Computed values

| Formula | Symmetry | Case | Theory | Result |
|---|---|---|---|---|
| Cu2GaBS4 | I-4 | - | r²SCAN | density 4.29 g/cm³; energy above competing phases 9 meV/atom; cohesive energy 4.15 eV/atom |
| ordered ZnHf0.5Ti0.5N2 | Pc | (010) slab | r²SCAN | ionization potential 4.7 eV |
| BAsO3 | R3c | - | HSE | calculated least direct gap 5.45 eV |
| francium hydride FrH | Fm-3m | - | r²SCAN | bulk modulus 9 GPa |
| ZnAlGeN3 | C222 | (101) slab | r²SCAN | ionization potential 5.8 eV |
| Ca2YNi intermetallic | Cmcm | - | r²SCAN | volume 31 Å³/atom |
| NaBa2WO4N | P4mm | - | r²SCAN | volume 16 Å³/atom |
| tin tantalum oxide SnTa2O6 | R3m | - | r²SCAN | magnetic moment 0.0 μB/atom |
| iron beryllium germanide FeBe4Ge | F-43m | - | r²SCAN | formation energy 0.0 eV/atom |
| CdGa4Sb4Se | R3m | (10-11) slab | r²SCAN+rVV10 | surface energy 0.8 J/m2 |
| stannite Cu2ZnGeS4 | I-42m | temperature: 300 | HSE | lattice thermal conductivity along c at 300 K by the Boltzmann equation in HSE06 7.40 W/(m K) |
| cesium zinc tin telluride Cs2ZnSnTe4 | C2/c | - | r²SCAN+rVV10 | Debye mean of the sound speeds 1.30 km/s; highest sound speed in any direction 2.78 km/s; lowest sound speed in any direction 0.90 km/s; acoustic impedance of a polycrystal 11.7 MRayl; least lattice thermal conductivity at 300 K by Cahill's model 0.22 W/(m K) |